La3PdIn [Pm-3m] / DFT-r2SCAN / formation energy per atom: -0.36 eV atom⁻¹